initially clean Ge(100)-p(2×2) with buckled dimers after adsorption of 12.5 Cl atoms per nm², 1.28 nm² surface cell; r2SCAN+rVV10 (remark: a rebuilt layer, which a real surface needn't reach; from a provisional projection); average ICOHP of the intact Ge–Ge back bonds before surface modification, for a lifted surface Ge that binds 2 added Cl: -4.65 eV; avg. ICOHP, intact back bonds to Ge (modified surface, lifted surface Ge bonded to 2 added Cl): -4.82 eV